GeSe (germanium selenide), isolated sheet | DFT (LDA) (remark: doubtful) | electron band mass 0.12 m_0
orthorhombic Nb₂TaAsO₁₀ [Amm2, no. 38] | optB88-vdW (remark: doubtful) | electron band mass 2.99 m_0
Rb2NaSbCl6 [Fm-3m] | optB88-vdW | electron band mass 0.56 m_0
orthorhombic In₅PS₄Cl₂ [Amm2, no. 38] | RPBE (remark: doubtful) | electron band mass 0.42 m_0